1. orthorhombic Cu3ScO6 (space group No. 65), at 300 K: r2SCAN cubic anharmonic force as a percentage of the harmonic force at classical thermal displacements 16, 100 × τ_4ph⁻¹/τ_total⁻¹ for heat-carrying modes 11, tunnelling contribution as a percentage of thermal conductivity 4
2. spinel ZnSc2Se4, at 300 K: r2SCAN cubic anharmonic force as a percentage of the harmonic force at classical thermal displacements 20, 100 × τ_4ph⁻¹/τ_total⁻¹ for heat-carrying modes 7, tunnelling contribution as a percentage of thermal conductivity 4
3. Ga4SnO7 (space group Pmn21), at 600 K: r2SCAN cubic anharmonic force as a percentage of the harmonic force at classical thermal displacements 24, 100 × τ_4ph⁻¹/τ_total⁻¹ for heat-carrying modes 32, tunnelling contribution as a percentage of thermal conductivity 25
4. tetragonal Ba2HBr2F (space group No. 115), at 300 K: r²SCAN+rVV10 cubic anharmonic force as a percentage of the harmonic force at classical thermal displacements 20, 100 × τ_4ph⁻¹/τ_total⁻¹ for heat-carrying modes 18, tunnelling contribution as a percentage of thermal conductivity 3
5. trigonal AgNiAlF6 (space group No. 163), at 300 K: r²SCAN+U cubic anharmonic force as a percentage of the harmonic force at classical thermal displacements 18, 100 × τ_4ph⁻¹/τ_total⁻¹ for heat-carrying modes 17, tunnelling contribution as a percentage of thermal conductivity 14
6. triclinic BaFe2(PO4)2 (space group No. 1), at 600 K: r²SCAN+U cubic anharmonic force as a percentage of the harmonic force at classical thermal displacements 20, 100 × τ_4ph⁻¹/τ_total⁻¹ for heat-carrying modes 16, tunnelling contribution as a percentage of thermal conductivity 26
7. orthorhombic Cs2Zn3S4 (space group No. 72), at 300 K: r²SCAN+rVV10 cubic anharmonic force as a percentage of the harmonic force at classical thermal displacements 24, 100 × τ_4ph⁻¹/τ_total⁻¹ for heat-carrying modes 9, tunnelling contribution as a percentage of thermal conductivity 9
8. orthorhombic Nd3FeO6 (space group No. 36), at 300 K: r²SCAN+U cubic anharmonic force as a percentage of the harmonic force at classical thermal displacements 17, 100 × τ_4ph⁻¹/τ_total⁻¹ for heat-carrying modes 5, tunnelling contribution as a percentage of thermal conductivity 8
9. Co2B (space group I4/mcm), at 600 K: r2SCAN cubic anharmonic force as a percentage of the harmonic force at classical thermal displacements 20, 100 × τ_4ph⁻¹/τ_total⁻¹ for heat-carrying modes 19, tunnelling contribution as a percentage of thermal conductivity 4
10. orthorhombic LaCuO3 (space group No. 57), at 300 K: r2SCAN cubic anharmonic force as a percentage of the harmonic force at classical thermal displacements 15, 100 × τ_4ph⁻¹/τ_total⁻¹ for heat-carrying modes 3, tunnelling contribution as a percentage of thermal conductivity 3
11. monoclinic Mg2HfO4 (space group No. 12), at 300 K: r2SCAN cubic anharmonic force as a percentage of the harmonic force at classical thermal displacements 15, 100 × τ_4ph⁻¹/τ_total⁻¹ for heat-carrying modes 9, tunnelling contribution as a percentage of thermal conductivity 2
12. NaAlH4 (space group I41/a), at 300 K: r2SCAN cubic anharmonic force as a percentage of the harmonic force at classical thermal displacements 21, 100 × τ_4ph⁻¹/τ_total⁻¹ for heat-carrying modes 20, tunnelling contribution as a percentage of thermal conductivity 12
13. orthorhombic CsPdAlF6 (space group No. 62), at 300 K: r2SCAN cubic anharmonic force as a percentage of the harmonic force at classical thermal displacements 19, 100 × τ_4ph⁻¹/τ_total⁻¹ for heat-carrying modes 22, tunnelling contribution as a percentage of thermal conductivity 32
14. triclinic HfTi3O8 (space group No. 2), at 600 K: r2SCAN cubic anharmonic force as a percentage of the harmonic force at classical thermal displacements 17, 100 × τ_4ph⁻¹/τ_total⁻¹ for heat-carrying modes 14, tunnelling contribution as a percentage of thermal conductivity 47
15. ErCl3 (space group C2/m), at 300 K: r²SCAN+rVV10 cubic anharmonic force as a percentage of the harmonic force at classical thermal displacements 21, 100 × τ_4ph⁻¹/τ_total⁻¹ for heat-carrying modes 26, tunnelling contribution as a percentage of thermal conductivity 10
16. Y2MgSe4 (space group Fd-3m), at 300 K: r²SCAN+rVV10 cubic anharmonic force as a percentage of the harmonic force at classical thermal displacements 20, 100 × τ_4ph⁻¹/τ_total⁻¹ for heat-carrying modes 10, tunnelling contribution as a percentage of thermal conductivity 4
17. rhombohedral CaBiO3 (space group No. 146), at 600 K: r2SCAN cubic anharmonic force as a percentage of the harmonic force at classical thermal displacements 26, 100 × τ_4ph⁻¹/τ_total⁻¹ for heat-carrying modes 11, tunnelling contribution as a percentage of thermal conductivity 25
18. monoclinic ZnInGaSe2S2 (space group No. 5), at 300 K: r2SCAN cubic anharmonic force as a percentage of the harmonic force at classical thermal displacements 19, 100 × τ_4ph⁻¹/τ_total⁻¹ for heat-carrying modes 8, tunnelling contribution as a percentage of thermal conductivity 1
19. tetragonal HfSnO4 (space group No. 119), at 300 K: r2SCAN cubic anharmonic force as a percentage of the harmonic force at classical thermal displacements 13, 100 × τ_4ph⁻¹/τ_total⁻¹ for heat-carrying modes 5, tunnelling contribution as a percentage of thermal conductivity 1
20. monoclinic ThWO4(TeO3) (space group No. 14), at 600 K: r2SCAN cubic anharmonic force as a percentage of the harmonic force at classical thermal displacements 19, 100 × τ_4ph⁻¹/τ_total⁻¹ for heat-carrying modes 16, tunnelling contribution as a percentage of thermal conductivity 48
21. Ruddlesden–Popper SRO327 (space group No. 68), at 300 K: r2SCAN cubic anharmonic force as a percentage of the harmonic force at classical thermal displacements 17, 100 × τ_4ph⁻¹/τ_total⁻¹ for heat-carrying modes 19, tunnelling contribution as a percentage of thermal conductivity 35
22. trigonal BaSrV4N8 (space group No. 162), at 300 K: r2SCAN cubic anharmonic force as a percentage of the harmonic force at classical thermal displacements 14, 100 × τ_4ph⁻¹/τ_total⁻¹ for heat-carrying modes 5, tunnelling contribution as a percentage of thermal conductivity 5
23. β-tricalcium dinitride, at 600 K: r2SCAN cubic anharmonic force as a percentage of the harmonic force at classical thermal displacements 23, 100 × τ_4ph⁻¹/τ_total⁻¹ for heat-carrying modes 7, tunnelling contribution as a percentage of thermal conductivity 14
24. tetragonal Mg14NiMnO16 (space group No. 123), at 600 K: r²SCAN+U cubic anharmonic force as a percentage of the harmonic force at classical thermal displacements 18, 100 × τ_4ph⁻¹/τ_total⁻¹ for heat-carrying modes 9
25. monoclinic barium orthothiosilicate (Ba2SiS4) (space group No. 11), at 300 K: r²SCAN+rVV10 cubic anharmonic force as a percentage of the harmonic force at classical thermal displacements 18, 100 × τ_4ph⁻¹/τ_total⁻¹ for heat-carrying modes 10, tunnelling contribution as a percentage of thermal conductivity 8
26. monoclinic SbO2F (space group No. 9), at 300 K: r2SCAN cubic anharmonic force as a percentage of the harmonic force at classical thermal displacements 14, 100 × τ_4ph⁻¹/τ_total⁻¹ for heat-carrying modes 4, tunnelling contribution as a percentage of thermal conductivity 2
27. trigonal CoSnTeO6 (space group No. 163), at 300 K: r²SCAN+U cubic anharmonic force as a percentage of the harmonic force at classical thermal displacements 12, 100 × τ_4ph⁻¹/τ_total⁻¹ for heat-carrying modes 6, tunnelling contribution as a percentage of thermal conductivity 3
28. FeSeS (space group P21/c), at 300 K: r2SCAN cubic anharmonic force as a percentage of the harmonic force at classical thermal displacements 11, 100 × τ_4ph⁻¹/τ_total⁻¹ for heat-carrying modes 3, tunnelling contribution as a percentage of thermal conductivity 1
29. tetragonal RuSbO4 (space group No. 109), at 300 K: r2SCAN cubic anharmonic force as a percentage of the harmonic force at classical thermal displacements 13, 100 × τ_4ph⁻¹/τ_total⁻¹ for heat-carrying modes 3, tunnelling contribution as a percentage of thermal conductivity 2
30. monoclinic Ca2MoF8 (space group No. 12), at 300 K: r²SCAN+U cubic anharmonic force as a percentage of the harmonic force at classical thermal displacements 18, 100 × τ_4ph⁻¹/τ_total⁻¹ for heat-carrying modes 10, tunnelling contribution as a percentage of thermal conductivity 18
31. orthorhombic CaPdPt2O6 (space group No. 65), at 600 K: r2SCAN cubic anharmonic force as a percentage of the harmonic force at classical thermal displacements 18, 100 × τ_4ph⁻¹/τ_total⁻¹ for heat-carrying modes 10, tunnelling contribution as a percentage of thermal conductivity 1
32. CoTiF6 (space group R-3), at 600 K: r²SCAN+U cubic anharmonic force as a percentage of the harmonic force at classical thermal displacements 28, 100 × τ_4ph⁻¹/τ_total⁻¹ for heat-carrying modes 28, tunnelling contribution as a percentage of thermal conductivity 27